| Compound | Symmetry | System | Method | Remark | E_vac − E_CBM [eV] |
|---|---|---|---|---|---|
| (1 1 0) Al2SiTe surface | I-42d | 10.5 Å film | r2SCAN+SOC | - | 4.4 |
| β-Ge3N4 | P63/m | (10-10) surface, 13.9 Å film | GGA-PBEsol | - | 5.8 |
| CaO2 | - | (001) film, about 14 Å thick | HLE16 | - | 2.9 |
| (0 1 0) Rb2CdSbH surface | P2_1/m | 9.4 Å film | r²SCAN | - | 1.6 |
| (11-20) RbLi2AcBi2 surface | P-3m1 | 9.8 Å film | GGA-PBEsol | - | 2.7 |
| Ba2CN2I2 | C2/m | (010) surface, 9.5 Å film | HSE | - | 1.5 |
| (1 0 0) alpha-TeO2 surface | P4_12_12 | 7.3 Å film | HSE03 | - | 2.4 |
| (0 1 0) In2AlBSb4 surface | Cm | 10.7 Å film | r²SCAN | - | 4.2 |
| (11-20) SrPdF6 surface | R-3m | 3.6 Å film | GGA-PBEsol | - | 6.1 |
| (1 1 0) RbBaHgBi surface | F-43m | 8.9 Å film | HSE | - | 2.4 |
| (1 0 0) Na2MgSnSe4 surface | I-4 | 10.3 Å film | DFT-LDA | - | 4.3 |
| GaSe | - | sheet | r²SCAN | - | 3.6 |
| (10-10) CaLa2ZrO6 surface | R-3 | 3.4 Å film | HISS+SOC | - | 1.3 |
| RbAg2Cl3 | - | (010) film, about 8 Å thick (on the ordered crystal's own axes), with Cu for the outermost Ag | r²SCAN | - | 3.1 |
| (1 1 0) Ba3In2Ge4 surface | C2/m | 8.4 Å film | PBEsol+D3 | - | 2.7 |
| SnPtS2Se2 | - | neutral Se vacancy (VSe) (next to 1 Pt and 2 Sn) in a sheet, 36-atom cell | r2SCAN+D3(BJ)-ATM | doubtful | 4.6 |